Simulation summary

compound	symmetry	system	theory	remark	surface formation energy [J m-2]
VPd	P4/nmm, no. 129	(100) face, 4.6 Å slab	PBEsol	-	2.17
dicalcium nitride hydride	R-3m, no. 166	(11-20) face, 14.1 Å slab	LDA	doubtful: it includes the strain energy of another functional's geometry	1.29
HfTa3WC5	I4mm	(110) surface, 4.5 Å film	PET-OMat-S (machine-learned potential)	-	1.30
RuIr3	R-3m, no. 166	(11-20) face, 5.4 Å slab	LDA	doubtful: it includes the strain energy of another functional's geometry	3.97